Compound & Symmetry & Theory & Remark & Result \\
\hline
AlAg$_{7}$ & Pmmm, No. 47 & PET-OMAD-S (machine-learned potential) & - & G$_{Hill}$ 37.13 GPa; Hill Young's modulus E$_{H}$ 100.3 GPa; polycrystalline Poisson's ratio ν (Hill average) 0.351; longitudinal wave speed c$_{L}$ in a polycrystal 4.044 km s⁻¹; transverse sound velocity v$_{t}$ of the polycrystalline aggregate 1.940 km s⁻¹; Debye temperature from elastic constants 255.3 K \\
Ru2NiCu5 & P3m1 & PET-OMat-S (machine-learned potential) & - & G$_{Hill}$ 69.55 GPa; Hill Young's modulus E$_{H}$ 184.3 GPa; stiffness matrix element C11 293.5 GPa; stiffness matrix element C12 144.7 GPa; stiffness matrix element C13 105.2 GPa; stiffness matrix element C33 285.2 GPa \\
LaMnNP & P4/nmm & r2SCAN meta-GGA & doubtful & G$_{Hill}$ 96.42 GPa; Hill Young's modulus E$_{H}$ 240.8 GPa; stiffness matrix element C11 259.1 GPa; stiffness matrix element C12 126.2 GPa; stiffness matrix element C13 86.75 GPa; stiffness matrix element C33 320.4 GPa \\
In$_{2}$SrBa$_{2}$As$_{4}$ & C2/m, No. 12 & PET-OMat-S (machine-learned potential) & - & G$_{Hill}$ 15.91 GPa; Hill Young's modulus E$_{H}$ 41.37 GPa; polycrystalline Poisson's ratio ν (Hill average) 0.300; longitudinal wave speed c$_{L}$ in a polycrystal 3.247 km s⁻¹; transverse sound velocity v$_{t}$ of the polycrystalline aggregate 1.735 km s⁻¹; Debye temperature from elastic constants 183.4 K \\